First-principles data

| formula | symmetry | case | experimental value | functional | result |
|---|---|---|---|---|---|
| Ra5N3 | C2/m | - | - | r2SCAN+rVV10 | theoretical density 7.32 g/cm^3; ΔE vs. competing phases 58 meV/atom; cohesive energy per atom 3.24 eV per atom; Fermi-level density of states 0.24 per eV per atom |
| Sn$_2$Ga$_7$Sc$_{23}$O$_{48}$ | P1 | - | - | HSE06 | theoretical density 4.53 g/cm^3 |
| Nb$_2$Lu$_2$YbCa$_3$O$_{12}$ | P1 | - | - | r2SCAN | theoretical density 6.64 g/cm^3; ΔE vs. competing phases 14 meV/atom; cohesive energy per atom 6.60 eV per atom |
| Tl2Pd3Se4 | Fmmm | - | - | r2SCAN+rVV10 | theoretical density 8.11 g/cm^3; ΔE vs. competing phases 14 meV/atom; cohesive energy per atom 3.61 eV per atom |
| CoGe | Pnma | - | CoGe (Ni3Sn4 type, C2/m): density = 8.24 g/cm³ (pycnometric) | r2SCAN | theoretical density 8.37 g/cm^3; ΔE vs. competing phases -83 meV/atom; cohesive energy per atom 4.41 eV per atom |
| LiB$_{32}$N$_{32}$ | P$\bar{3}$m1 | - | - | r2SCAN+rVV10 | theoretical density 2.35 g/cm^3; ΔE vs. competing phases 22 meV/atom; cohesive energy per atom 6.86 eV per atom |
| Cu$_2$ZrSi$_2$ | P4/nmm | - | - | r2SCAN | theoretical density 6.36 g/cm^3; ΔE vs. competing phases 85 meV/atom; cohesive energy per atom 4.98 eV per atom; Fermi-level density of states 0.14 per eV per atom |
| BiNi2Re2SbO14 | P3 | - | - | r2SCAN+U+rVV10 | theoretical density 6.36 g/cm^3 |
| AuPt$_5$Ti$_5$LuGe$_6$ | Cm | - | - | r2SCAN | theoretical density 10.26 g/cm^3; ΔE vs. competing phases 44 meV/atom; cohesive energy per atom 5.51 eV per atom |
| AuPt$_7$Zr$_2$ | C2/m | - | - | r2SCAN | theoretical density 17.77 g/cm^3; ΔE vs. competing phases 17 meV/atom; cohesive energy per atom 6.32 eV per atom; Fermi-level density of states 0.34 per eV per atom |
| ScInF4 | Cmcm | - | - | r2SCAN | theoretical density 3.95 g/cm^3; ΔE vs. competing phases 37 meV/atom; cohesive energy per atom 5.06 eV per atom |
| Mg3Zr4Si2 | Amm2 | - | - | r2SCAN | theoretical density 4.37 g/cm^3; ΔE vs. competing phases 230 meV/atom; cohesive energy per atom 4.46 eV per atom; Fermi-level density of states 0.59 per eV per atom |
| Nb$_{14}$Cs$_5$O$_{20}$ | I4/mmm | - | - | PBEsol | theoretical density 6.35 g/cm^3; ΔE vs. competing phases 58 meV/atom; Fermi-level density of states 0.23 per eV per atom |
| NdOCl | P4/nmm | - | - | HSE06 | theoretical density 5.82 g/cm^3; ΔE vs. competing phases -166 meV/atom |
| Pt4BeZn3 | P4/mmm | - | - | r2SCAN | theoretical density 15.20 g/cm^3; ΔE vs. competing phases 3 meV/atom; cohesive energy per atom 4.53 eV per atom; Fermi-level density of states 0.20 per eV per atom |
| HgCu$_2$GeSeS$_3$ | Cm | - | - | r2SCAN | theoretical density 5.78 g/cm^3; ΔE vs. competing phases 25 meV/atom; cohesive energy per atom 3.29 eV per atom |
| TaTi$_{12}$Zr$_3$Cs$_8$AsO$_{35}$ | P1 | - | - | r2SCAN | theoretical density 4.18 g/cm^3; ΔE vs. competing phases 25 meV/atom; cohesive energy per atom 6.20 eV per atom |
| HoTlO$_2$ | R$\bar{3}$m | - | - | r2SCAN | theoretical density 10.03 g/cm^3; ΔE vs. competing phases 105 meV/atom |
| NaCaBiMoO6 | P21 | - | - | r2SCAN | theoretical density 4.73 g/cm^3; ΔE vs. competing phases 32 meV/atom; cohesive energy per atom 5.05 eV per atom |
| HfTaCN | P63mc | - | - | r2SCAN | theoretical density 14.07 g/cm^3; cohesive energy per atom 7.99 eV per atom; Fermi-level density of states 0.01 per eV per atom |
| Ni$_3$CsGe$_4$ | R$\bar{3}$m | treated as non-magnetic | - | r2SCAN+rVV10 | theoretical density 6.50 g/cm^3; cohesive energy per atom 4.16 eV per atom; Fermi-level density of states 0.443 per eV per atom |
| Pd$_6$PaNa | P4/mmm | - | - | r2SCAN | theoretical density 11.19 g/cm^3; ΔE vs. competing phases -51 meV/atom; cohesive energy per atom 4.59 eV per atom; Fermi-level density of states 0.34 per eV per atom |
| Cu$_3$SbTe$_4$ | I$\bar{4}$2m | - | - | r2SCAN+rVV10 | theoretical density 6.23 g/cm^3; ΔE vs. competing phases 28 meV/atom; cohesive energy per atom 3.21 eV per atom; Fermi-level density of states 0.25 per eV per atom |
| Lu2Mg5O8 | I4/mmm | - | - | r2SCAN | theoretical density 5.95 g/cm^3; ΔE vs. competing phases 184 meV/atom; cohesive energy per atom 5.75 eV per atom |
| IrCa$_4$O$_6$ | R$\bar{3}$c | - | - | r2SCAN | theoretical density 5.33 g/cm^3; ΔE vs. competing phases 31 meV/atom; cohesive energy per atom 5.54 eV per atom; Fermi-level density of states 0.07 per eV per atom |
| VAl$_2$S$_4$ | P$\bar{3}$m1 | - | - | r2SCAN+rVV10 | theoretical density 2.77 g/cm^3; ΔE vs. competing phases 15 meV/atom; cohesive energy per atom 4.80 eV per atom |
| La$_3$KTe$_4$ | R$\bar{3}$m | - | - | r2SCAN | theoretical density 5.48 g/cm^3; ΔE vs. competing phases 6 meV/atom; cohesive energy per atom 4.51 eV per atom; Fermi-level density of states 0.47 per eV per atom |
| Co4Ni5Al | Cmmm | - | - | r2SCAN | theoretical density 8.54 g/cm^3; ΔE vs. competing phases 28 meV/atom; cohesive energy per atom 4.73 eV per atom; Fermi-level density of states 0.67 per eV per atom |
| Sn | P6/mmm | - | Sn (I41/amd): cohesive energy = 302.1 kJ/mol, or 3.131 eV per atom (enthalpy of atomization at 298 K); Sn (phase not stated): density = 7.3 g/cm³ (293 K, higher of two allotrope values) | r2SCAN+rVV10 | theoretical density 7.29 g/cm^3; cohesive energy per atom 3.39 eV per atom; Fermi-level density of states 0.464 per eV per atom |
| CrC16S7F48 | Cm | - | - | r2SCAN+rVV10 | theoretical density 2.44 g/cm^3 |
| IrLa$_3$C$_4$ | C2/m | - | - | r2SCAN+rVV10 | theoretical density 7.65 g/cm^3; ΔE vs. competing phases -7 meV/atom; cohesive energy per atom 6.83 eV per atom; Fermi-level density of states 0.19 per eV per atom |
| Sn$_2$Cu$_5$ | R$\bar{3}$m | - | - | r2SCAN | theoretical density 8.52 g/cm^3; cohesive energy per atom 3.61 eV per atom; Fermi-level density of states 0.342 per eV per atom |